DFT results

β-gallium sesquioxide (space group #12), tungsten atom occupying a gallium lattice site, on the octahedral Ga site, q = +2, 1 unpaired e⁻ by GGA-PBEsol → 5th to 6th shortest W–O interatomic distance 2.07 Å, W–O stretching force constant for the 5th to 6th nearest O atoms 5.6 eV/Å²